First-principles data

| crystal | symmetry | system | functional | average DOS within approximately ±0.2 eV of the Fermi level [states/eV per atom] |
|---|---|---|---|---|
| orthorhombic TiSiGe | #38 | (010)-plane biaxial strain: +1.5% | MGGAC | 0.240 |